DFT results

Compound	Case	Functional	Remark	Average cation charge from Bader analysis in cation layer 7 [e]	Average cation charge from Bader analysis in cation layer 8 [e]
short-circuited Mo(110)/wurtzite Al0.67Sc0.33N(0001)/Mo(110) capacitor	8 cation planes thick, ordered alloy with zigzag chains of the rarer cation, bcc Mo strained to fit the film, abrupt single-domain model, polarized from bottom to top, with one N vacancy in the layer of cation plane 6 from the bottom, one per 83 Å², neutral cell, planes counted from the interface that the polarization points away from	r²SCAN+rVV10	not checked against measurements	2.22	2.01
short-circuited Pt(111)/wurtzite Al0.67Sc0.33N(0001)/Pt(111) capacitor	8 cation planes thick, ordered alloy with zigzag chains of the rarer cation, fcc Pt strained to fit the film, abrupt single-domain model, polarized from bottom to top, with one added H atom in the bottom electrode, one per 55 Å², neutral cell, planes counted from the interface that the polarization points away from	r²SCAN+rVV10	not checked against measurements	2.23	2.19